Simulation summary

Task: estimate the HSE06 result for BaScSe₂F (space group P4/mmm).
Answer: electronic permittivity 5.68, refractive index 2.38, birefringence 0.444, reflectance below the gap 0.167 and electronic polarisability 17.4 Å³ per formula unit

Q: What does r2SCAN+U and HSE06 give for MnAl₂WO₈ (space group Cmmm)?
A: The electronic permittivity is 5.05, the ionic permittivity is 23.6, the refractive index is 2.25, the birefringence is 0.463, the reflectance below the gap is 0.147 and the electronic polarisability is 15.8 Å³ per formula unit.

Q: What does PBEsol+U give for SrV₃O₇ (space group Pnma)?
A: The electronic permittivity is 3.86, the ionic permittivity is 3.95, the refractive index is 1.96, the birefringence is 0.108, the reflectance below the gap is 0.106 and the electronic polarisability is 17.8 Å³ per formula unit.

Q: What does r2SCAN give for K₂SnO₂ (space group P2₁2₁2₁)?
A: The electronic permittivity is 3.51, the ionic permittivity is 4.93, the refractive index is 1.87, the birefringence is 0.049, the reflectance below the gap is 0.093 and the electronic polarisability is 11.8 Å³ per formula unit.